First-principles data

Within HISS, orthorhombic MgZr3N (space group Pmmm, No. 47) ([100] axis strained uniaxially by -3.6%) is found to have a calculated band gap of 0.0 eV.
Within HSE, rhombohedral SrPtSi2 (space group R-3m, No. 166) is found to have a calculated band gap of 0.0 eV.
Within evGW0@PBEsol, monoclinic GaAlS3 (space group Cc, No. 9) is found to have a calculated band gap of 3.9 eV.
Within PBEsol+DMFT, Li2RhIn (space group F-43m) (on the lattice of Li2AgIn) is found to have a calculated band gap of 0.0 eV.
Within AM05, Al2B2As3P (space group Pm) (remark: doubtful: the gap is so narrow that the bands may be crossed or inverted) is found to have a calculated band gap of 0.1 eV.
cubic TiIrPdCu (space group F-43m, No. 216) was studied in HSE, where its calculated band gap equals 0.0 eV.
Sn4AsBr5 (space group C2/m) was studied in HSE, where its calculated band gap equals 0.9 eV.
orthorhombic TlIn4I5 (space group Immm, No. 71) was studied in HSE, where its calculated band gap equals 2.0 eV.